| formula | system | method | remark | solution energy (taking up rock-salt MgO and giving off monoclinic HfO2) [eV per Mg] |
|---|---|---|---|---|
| freestanding (001)-oriented HfO2 thin film 6 cation layers thick, cut from the ferroelectric orthorhombic Pca2_1 phase | P ∥ c, 1×2 supercell of area 52 Å², 2 OH⁻/H⁺ adsorbate pairs on the +/− polar faces, 1 Mg on Hf sites plus 1 V_O, dopants in the first cation layer at the − face | one-shot HSE06 on r²SCAN+rVV10 orbitals and geometries | not checked against measurements | -0.280 |